Calculations on NaAu3S2 (Fd-3m) with PW91 (remark: doubtful: the gap is so narrow that the bands may be inverted) yield a hole mass (harmonic mean over directions) of 0.585 m_e.
Calculations on CaBe2As2 (P-3m1) (uniaxial strain ε = -2% along [0001]) with r²SCAN yield a mean transverse strain of 0.377 %.
With r²SCAN, we obtain for B2 PtHf (Pm-3m) a calculated band gap of 0.00 eV.
With r²SCAN, we obtain for α-alane (aluminum hydride) (external pressure of 3 GPa) (remark: without LO-TO splitting) a highest zone-center phonon of 2094 cm⁻¹.
Calculations on Ta2Al3C4 (P63/mmc) (+2% biaxial strain in (11-20), no Poisson relaxation) with r²SCAN yield a calculated band gap of 0.00 eV.
Calculations on Eu2Ru3Ge2Si3 (Ibam) with PBE+U yield a lattice constant a of 10.04 Å, a lattice constant b of 12.35 Å and a lattice constant c of 5.752 Å.
Calculations on ordered Mg0.25Hg0.75Te (Pm) with GGA-PBEsol yield a formation energy of -0.30 eV per atom.
Calculations on RuCo3Si8 (C2/m) with r²SCAN (remark: doubtful: it includes the strain energy of another functional's geometry) yield a formation energy of -0.36 eV per atom.